Calculations on a pair made of gallium-site beryllium and gallium-site magnesium (Be_{Ga}–Mg_{Ga}) in hexagonal gallium(III) nitride (charge -1, spin 1/2, about C1 symmetry, nucleus: Ga with 4 N at 1.94 to 1.96 Å, 3.44 Å from the atom with the most spin) with HSE06 (remark: the isotropic part lacks core polarization) yield a gallium-69 hyperfine parameter along the principal axis of weakest coupling of -15.1 MHz, a ⁶⁹Ga A-tensor eigenvalue of intermediate magnitude of -16.4 MHz and a principal value of A(⁶⁹Ga) with the greatest magnitude of -16.9 MHz.